[HSE06] BaPbTi2O6 (Pmm2, No. 25): computed band gap = 3.3 eV
[PBEsol+DMFT] Fe5Co4Ni (P4/m, No. 83): largest lasting moment of a d shell in the paramagnet = 2.301 μB, largest instantaneous moment of a d shell = 2.606 μB
[GAM] Cu4Ag2PdIn3Sn2 (Pm, No. 6), uniaxial strain ∥ [001]: +3%: density of states within about 0.4 eV of the Fermi level = 0.350 states/eV per atom
[r2SCAN] Pt3Ag5 (R-3m): volume = 16 Å³/atom
[optB88-vdW] SrTlO6I (P312, No. 149) (remark: doubtful): hole mass (harmonic mean over directions) = 4.902 m_e
[r2SCAN] CdTiSO6 (P-31c, No. 163): density = 4.924 g/cm³, mean distance to the nearest neighbour = 1.774 Å, lattice constant a = 4.883 Å, lattice constant c = 9.416 Å, mean distance from the S site to its 6 nearest neighbours = 1.671 Å
[HSE06] PdAl2 (Fm-3m, No. 225): formation energy = -0.7 eV/atom
[r2SCAN] CV2 (P-3m1, No. 164): elastic Debye temperature = 671.1 K [observed: CV2 (phase not stated): Debye temperature 490 K (calorimetric, low-temperature specific heat)]
[r2SCAN] V5Te4 (I4/m, No. 87), P = 1.5 GPa (remark: doubtful): lattice constant a = 10.13 Å, lattice constant c = 3.928 Å, density = 6.298 g/cm³, mean distance to the nearest neighbour = 2.786 Å, shortest distance from V to its first shell of neighbours = 2.781 Å, longest distance from V to its first shell of neighbours = 2.875 Å
[SevenNet-l3i5 (machine-learned potential)] Ir7Al (I4/mmm, No. 139): bulk modulus = 342 GPa
[PBEsol] RbErS2 (R-3m): largest spin moment on one atom = 2.708 μB
[rMS-RPBEl] V2SnS4Se2 (P3m1, No. 156): density of states within about 0.2 eV of the Fermi level = 0.509 states/eV per atom, spin polarisation near the Fermi level = -40.92 %, largest spin moment on one atom = 0.947 μB
[r2SCAN+D3(BJ)] SNF3 (Pnma, No. 62): hole mass (harmonic mean over directions) = 2.906 m_e
[PET-OMat-S (machine-learned potential)] PtCo2PdNi4 (Pmmm, No. 47), uniaxial strain ∥ [100]: -1%: volume = 12 Å³/atom
[r2SCAN] Hf3Zr3PtSb2 (P-62m, No. 189), ε_biax = +2% in the (0001) plane, all other strains zero: mean distance to the nearest neighbour = 2.890 Å, shortest distance from Hf to its first shell of neighbours = 2.701 Å, longest distance from Hf to its first shell of neighbours = 2.701 Å
[LDA] vanadium ditelluride (P6_3mc, No. 186), P = 1 GPa (remark: doubtful): magnetic moment = 0.0 μB/atom